Calculated properties

| Crystal | Case | Theory | Remark | Result |
|---|---|---|---|---|
| otherwise clean (110)-oriented AlAs surface | reaction H2(g) + CH3* → H* + CH4(g) (exchange with a surface group; the molecule's H atom bonds to the surface group's C atom, and the rest of the molecule stays on the surface) at a surface Al atom, H on an adjacent As, 1.36 nm² surface cell | r2SCAN+rVV10 | not checked against measurements | Ea (relative to the adsorbed state) 1.12 eV; ETS relative to separated reactants 1.00 eV; ΔE‡_rev (adsorbed products) 1.12 eV; overall activation energy, largest rise from any state to a later one, with desorption included 1.12 eV |
| fluorinated MgO(111) with 13.1 bridging fluorine atoms per nm², after uptake of 2.2 HF per nm² | removal of one surface atom as H2O(g), cell area 0.92 nm² | rev-vdW-DF2//r2SCAN+rVV10 | not checked against measurements; an upper bound | E_removal (easiest site found, any ligands from the surface) 3.25 eV |
| w-AlN | Sb on the N site, charge +3, spin 3/2, about C3v symmetry, nucleus: Al with 4 N at 1.87 to 1.98 Å, 1 Sb at 2.54 Å and 3 Al at 2.55 Å, 2.54 Å from the atom with the most spin | r2SCAN on HSE06 geometries | the ground state is unsure | quadrupole coupling constant CQ(²⁷Al) 7.84 MHz; local spin population from Voronoi analysis 0.036 electrons |
| single Al adatom at an Ge-substituted B-type step of Al(111), with every second edge atom replaced by Ge | - | RPBE | the same calculation in r2SCAN+rVV10 missed its lab check on barriers; the adatom is metastable, as it's lower once it enters or rearranges the surface; the added element's arrangement is assumed | hop barrier on the terrace at the top of the step 0.035 eV; hopping activation energy along the base of the step 0.247 eV; descent saddle-point energy for the hop mechanism, relative to the upper-edge adsorption site 0.104 eV; saddle-point energy for hopping down the step relative to the terrace-diffusion saddle point 0.197 eV; descent saddle-point energy for the exchange mechanism, relative to the upper-edge adsorption site 0.015 eV; Schwoebel barrier for exchange at the step edge (descent saddle less terrace saddle) 0.109 eV |
| bare (110)-oriented niobium surface | ordered monolayer of the amine C12H27N (R-NH2 → RNH2*, R = dodecyl) | BEEF-vdW on rev-vdW-DF2 geometries | this kind of calculation missed its lab check | most favourable monolayer density in terms of energy per molecule (of 3.72, 4.34 and 5.21) 4.34 molecules/nm² |
| the reaction CH3CH2I* → C2H5* + I* on Ru(0001) precovered with 11.8 F per nm² | 1.02 nm² cell | RPBE//rev-vdW-DF2 | the barrier may be far too high, as the path may not begin at the reactant's lowest pose; only an estimate, as no saddle converged | Ea from the adsorbed reactant 2.64 eV; transition-state energy relative to the gas-phase reactant 2.39 eV; change in transition-state energy from the clean surface, with both energies relative to the gas 2.67 eV |
| HfO2 in the monoclinic P21/c phase, anion-codoped with N (1.56% of anion sites) and H (1.56% of anion sites) | unstrained Hf32O62NH supercell | LDA | not checked against measurements | average high-frequency dielectric constant ε∞ 5.04 |
| wurtzite Al0.67Sc0.33N(0001) film sandwiched between Ti-terminated TiN(111) electrodes under short-circuit conditions | 8 cation planes thick, ordered alloy with zigzag chains of the rarer cation, rock-salt TiN strained to fit the film, abrupt single-domain model, polarized from bottom to top, with one added H atom in the layer of cation plane 3 from the bottom, one per 55 Å², neutral cell | LDA on r2SCAN+rVV10 geometries | not checked against measurements; the electrode is strained by up to 5.6% | added-H formation energy with H2 at 0 K as reference, no corrections 1.31 eV |
| gas-phase oxidative addition NbCp(CO)3 + SiH2Cl2 → NbH(SiHCl2)Cp(CO)3 | - | ωB97M-V//ωB97X-D3(BJ) | this method missed its lab check on transition metals' reaction enthalpies | enthalpy of reaction at 298 K -143.1 kJ mol⁻¹; ΔG of reaction at 100 °C and 1 bar -76.4 kJ mol⁻¹; ΔG of reaction at 200 °C and 1 bar -57.9 kJ mol⁻¹; ΔG of reaction at 300 °C and 1 bar -39.6 kJ mol⁻¹; ΔG of reaction at 400 °C and 1 bar -21.4 kJ mol⁻¹ |
| bare (0001)-oriented cobalt surface | F atom (in CF; bonded to C) of reacted CF2 (split into CF (on Co) and F (on Co)), 1.19 nm⁻² coverage | PBEsol ΔSCF on r2SCAN+rVV10 geometries | its lab check passed, but had no case like this; other products may be lower | F 1s BE (vs. EF, one-point calibration to experiment) 685.98 eV |
| gaseous BMeF | name: fluoro(methyl)boron | binary-encounter-Bethe (BEB) theory on G0W0 levels//ωB97X-D3(BJ) | this method missed its lab check | maximum total electron-impact ionization cross section 6.03 Å² |
| TiO2(001) (anatase, hydroxylated, terminal OH at 4.7 nm⁻²) | F atom (bonded to Mo, and to Ti of the surface; F-Mo 2.06 Å, F-surface Ti 2.03 Å) of intact adsorbed MoF6, 0.78 nm⁻² coverage | r2SCAN on r2SCAN+rVV10 geometries | the real surface's full reconstruction is left out; at best metastable, as a reacted form is lower | F Bader charge (ground state) -0.67 e; Q_Bader of F (final state, incl. core-hole charge) 0.00 e; increase in the adsorbate's Bader electron population with the core hole (an overestimate of the charge transfer) 0.22 |
| rock salt Al0.75Sc0.25N with As on 8.33% of the anion sites | σ = 0, single SQS configuration, Al36Sc12N44As4 | LDA | the same calculation in r2SCAN+rVV10 missed its lab check | ΔE relative to wurtzite 210.9 meV per formula unit |
| vacancy-mediated diffusion of substitutional Ti paired with a vacancy on the Ru sublattice along the Σ3 (112)[1-10] symmetric tilt boundary of CsCl-type RuAl | - | GGA-PBEsol | not checked against measurements; the defect's lowest form includes an antisite, and might come apart; not relaxed in its magnetic state | energy change on moving the defect from bulk RuAl to the boundary (negative if energetically favourable) -0.91 eV |
| MoTe2 (2H polytype, P63/mmc) containing 5.4×10²⁰ Ta atoms per cm³ on 4.17% of its Mo lattice sites | bulk layered structure, periodically repeated neutral impurities, r2SCAN+rVV10 lattice of the pure host, spin-orbit coupling not included | TASK on r2SCAN+rVV10 geometries | the same calculation in HSE06 missed its lab check | computed band-gap change ΔEg for jellium hole doping of the pure host to the same carrier concentration 0.003 eV |
| reaction Zr(CH3CH(CH2)CH3)Br3* → Zr(CH3C(CH2)CH3)Br3* + H* on Al-terminated D023-ZrAl3(110) | - | RPBE//rev-vdW-DF2 | the barrier may be too low, as DFT didn't follow the whole path | Ea from the adsorbed reactant 0.53 eV |